{"compound": "SrAsFeReO6", "space_group": "R3", "system": "on the lattice of SrAsFeMnO6", "method": "DFT-PBE", "average distance from each atom to its closest neighbor [angstrom]": 1.968, "Re-site bond length averaged over the 3 nearest neighbours [angstrom]": 1.896}
{"compound": "Zr₂WSiO₈", "space_group": "R3m, rhombohedral", "system": "+2.25% uniaxial strain along [0001]", "method": "DFT (r2SCAN)", "mean transverse normal strain [%]": -1.042}
{"compound": "niobium titanium nitride (Nb₂Ti₃N₅)", "space_group": "I4/mmm, tetragonal", "system": "+3% uniaxial strain along [100]", "method": "DFT (r2SCAN)", "near-Fermi-level density of states (DOS, window half-width ≈ 0.2 eV) [states/eV per atom]": 0.453, "E_strain [meV per atom]": 11.04, "axial stress under uniaxial loading (tensile positive) [GPa]": 11.34}
{"compound": "tungsten telluride (WTe₂)", "system": "two-dimensional (2D) nanosheet, +0.8% uniaxial strain in its plane, at right angles to a shortest lattice vector", "method": "DFT-PBE", "ionization potential (IP) [eV]": 4.72}